DFT results

* AlSb [F-43m], Ge on Al's site at the Sb core of the 90° Shockley partial, Burgers vector 1/6⟨112⟩, line along ⟨110⟩, glide plane (111), core structure: glide set, with the double-period reconstruction, one defect per 17.5 Å of line: r²SCAN (remark: not checked against measurements; includes the potential of a charged line, which depends on the cell) +1/-1 charge-state transition energy at the dislocation core, referenced to the bulk valence band edge 0.34 eV, -1/-2 charge-state transition energy at the dislocation core, referenced to the bulk valence band edge 0.61 eV, -2/-3 charge-state transition energy at the dislocation core, referenced to the bulk valence band edge 0.71 eV
* GaAs [F-43m], interstitial H at the Ga core of the Frank partial of vacancy type, Burgers vector 1/3⟨111⟩, line along ⟨110⟩, fault plane (111), lowest core structure found, one defect per 16.0 Å of line: HSE06 on r2SCAN geometries (remark: not checked against measurements; includes the potential of a charged line, which depends on the cell) +1/-1 charge-state transition energy at the dislocation core, referenced to the bulk valence band edge 0.79 eV
* cubic GaP [F-43m], interstitial Ni at the Ga core of the 90° Shockley partial, Burgers vector 1/6⟨112⟩, line along ⟨110⟩, glide plane (111), core structure: glide set, with the double-period reconstruction, one defect per 15.4 Å of line: r²SCAN (remark: not checked against measurements) (+1/0) transition level above the bulk valence band maximum for the defect in bulk material 0.22 eV
* cubic SiC [F-43m], Mg on Si's site at the C core of the 90° Shockley partial, Burgers vector 1/6⟨112⟩, line along ⟨110⟩, glide plane (111), core structure: glide set, with the double-period reconstruction, one defect per 12.3 Å of line: HSE06 on r2SCAN geometries (remark: not checked against measurements) (-1/-2) transition level above the bulk valence band maximum for the defect in bulk material 1.29 eV
* cubic AlAs [F-43m], O on As's site at the As core of the 90° Shockley partial, Burgers vector 1/6⟨112⟩, line along ⟨110⟩, glide plane (111), core structure: glide set, with the double-period reconstruction, one defect per 16.1 Å of line: r²SCAN (remark: not checked against measurements) (+1/0) transition level above the bulk valence band maximum for the defect in bulk material 1.14 eV, (0/-1) transition level above the bulk valence band maximum for the defect in bulk material 1.29 eV
* InP [F-43m], Ga on P's site at the In core of the 90° Shockley partial, Burgers vector 1/6⟨112⟩, line along ⟨110⟩, glide plane (111), core structure: glide set, with the double-period reconstruction, one defect per 16.7 Å of line: r²SCAN (remark: not checked against measurements) (+1/0) transition level above the bulk valence band maximum for the defect in bulk material 0.26 eV, (0/-1) transition level above the bulk valence band maximum for the defect in bulk material 0.54 eV, (-1/-2) transition level above the bulk valence band maximum for the defect in bulk material 0.87 eV
* hexagonal AlN [P6_3mc], P on N's site at the threading mixed (a+c) dislocation, 1/3⟨11-23⟩(1-100) slip system, dislocation line along [0001], lowest-energy core configuration found, 1 defect per 10.0 Å of dislocation length: HSE06 on r2SCAN geometries (remark: not checked against measurements) (+1/0) transition level above the bulk valence band maximum for the defect in bulk material 0.91 eV